Calculated properties

gaseous GeBr3, name: tribromogermyl radical by G0W0@ωB97X-D3(BJ)//ωB97X-D3(BJ) (remark: not checked against measurements) → IE of occupied level 13, numbered from the top with degenerate levels merged 25.0 eV